With r2SCAN+rVV10, we obtain for (N,N'-diisopropylacetamidinato)copper dimer adsorbed on α-cristobalite SiO2(101) with 4.9 single silanols per nm² (molecular adsorption, coverage 0.61 nm⁻²) a min. d(H···N), H-bond with surface O-H as the donor of 1.80 Å, a largest change in Cu-N bond length on adsorption of 0.032 Å and a largest change in C-N bond length on adsorption of 0.026 Å.

With r2SCAN+rVV10, we obtain for bis(N,N'-diisopropylacetamidinato)nickel adsorbed on hydroxylated α-Al2O3(0001), with 15.3 bridging OH per nm² (molecular adsorption, coverage 0.73 nm⁻²) a min. d(H···N), H-bond with surface O-H as the donor of 2.34 Å, a largest change in Ni-N bond length on adsorption of 0.030 Å and a largest change in C-N bond length on adsorption of 0.016 Å.